At the DFT-r2SCAN level, the (11-20) surface of Au3Ag [P-6m2] (8.6 Å film) shows a work function of 4.72 eV. According to DFT (LDA), a (10-10) film of SrPt2CuSi2 (about 11 Å thick (on the ordered crystal's own axes), with Pd for the outermost Pt) has a work function of 4.40 eV. At the DFT-r2SCAN level, the (110) facet of Fe<sub>8</sub>Ga [I4/mmm, no. 139] (slab thickness = 6.0 Å) shows a work function of 4.71 eV. According to r2SCAN+SOC, the (100) facet of Nb<sub>4</sub>Si<sub>3</sub>Ta [I4/mcm, no. 140] (slab thickness = 10.0 Å) has a work function of 4.28 eV. According to BLYP, the (10-10) surface of BaPdAg2In4 [R-3m] (6.7 Å film) has a work function of 3.03 eV. At the DFT-r2SCAN level, the (100) facet of Au<sub>2</sub>In [Cmc2<sub>1</sub>, no. 36] (slab thickness = 4.4 Å) (remark: doubtful: the cells may differ in a second way, such as a distortion that only some of them made, so their differences needn't come from the stated change) shows a work function of 4.37 eV. According to DFT-PBEsol, the (0001) facet of As<sub>2</sub>Mg<sub>2</sub>Y [P-3m1, no. 164] (slab thickness = 13.7 Å) has a work function of 2.35 eV. At the DFT-r2SCAN level, the (100) facet of As<sub>2</sub>CuLu [P4/nmm, no. 129] (slab thickness = 3.8 Å) (remark: doubtful) shows a work function of 4.39 eV. According to DFT-r2SCAN, the (11-20) facet of InMg<sub>2</sub>N [P6<sub>3</sub>/mmc, no. 194] (slab thickness = 4.8 Å) has a work function of 4.09 eV. According to DFT-PBEsol, the (010) surface of HfTa5Mn6 [Cmmm] (12.9 Å film) has a work function of 4.82 eV. According to DFT-HSE06, the (11-20) surface of Zr2TiVC4 [R3m] (7.9 Å film) has a work function of 3.51 eV. At the DFT-HSE06 level, the (110) facet of CaIr<sub>2</sub>Zr [P4/mmm, no. 123] (slab thickness = 6.8 Å) shows a work function of 3.79 eV.